Calculated properties

Calculations on NaLaHf2O6 (space group Cmmm) with PBE yield a frequency of the lowest Γ-point optical mode (negative values denote imaginary frequencies) of -107.2 cm^-1. With AM05, we obtain for Ru2P (space group Pnma, No. 62) ((001) in-plane biaxial strain of +1%) a calculated bandgap energy of 0.0 eV.